First-principles data

| compound | case | method | mean bond length from Pd to the ligand's carboxyl O [Å] | mean bond length from Pd to hydroxide [Å] | mean bond length from Pd to water [Å] | number of hydrogen bonds donated to the outer waters | number of hydrogen bonds accepted from the outer waters |
|---|---|---|---|---|---|---|---|
| aqueous [Pd(C3H2O4)(OH)(H2O)]⁻ ion | square planar, singlet, ligand bound by 2 carboxyl O; ligand, in any protonation state: malonate | B3LYP-D4/C-PCM with 12 explicit outer waters | 2.024 | 1.993 | 2.073 | 3 | 7 |